- ruthenium at the Σ9 (221)[1-10] symmetric tilt grain boundary in bcc molybdenum, lowest-energy interstitial site, one solute atom per 0.89 nm²: DFT (r2SCAN) (remark: this method missed its lab check) energy of the segregated solute minus that of the solute on a substitutional site in bulk Mo -0.67 eV